{"formula": "CuTeCl5", "sg": "#5", "case": "temperature: 300, bands: hse06, carriers: electrons, doping: 19", "xc": "r²SCAN's bands fitted to HSE06's (with spin-orbit coupling)", "E_CBM − E_VBM of the bands used (HSE06+SOC) [eV]": 1.45}
{"formula": "KTl3Cu4O4", "sg": "#8", "case": "temperature: 300, bands: hse06, carriers: holes, doping: 19", "xc": "r²SCAN's bands fitted to HSE06's (with spin-orbit coupling)", "E_CBM − E_VBM of the bands used (HSE06+SOC) [eV]": 1.40}